a-SiO2 (4.1 OH/nm²), reaction O-[C3H9Si]* + Cu(dmap)2 → O-Cu(dmap)* + [C3H9Si]dmap (Cu(dmap)2 = bis(1-dimethylamino-2-propoxo)copper) at a full inhibitor layer of (dimethylamino)trimethylsilane (bound by SiMe3(NMe2) + H* → SiC3H9* + C2H7N; 2.8 per nm²), surface cell area 1.45 nm² | rev-vdW-DF2//r2SCAN+rVV10 (remark: not checked against measurements; an unconfirmed saddle; one patch of a glass that a learned potential made; the slab has a lower form) | ΔE‡ relative to the separated reactants 1.90 eV
clean Ru(0001) surface, reaction [C4H9Si]H* + Hf(NMe2)4 → [C4H9Si]Hf(NMe2)3* + HNMe2 (Hf(NMe2)4 = tetrakis(dimethylamido)hafnium) at a full inhibitor layer of butylsilane (bound by SiH3(nBu) → SiC4H10* + H2; 6.3 per nm²), surface cell area 1.57 nm² | optB88-vdW//r2SCAN+rVV10 (remark: not checked against measurements; from a constrained structure, not a true saddle; the reference layer relaxed to a lower form) | ΔE‡ relative to the separated reactants 10.62 eV | activation barrier relative to the adsorbed state 11.49 eV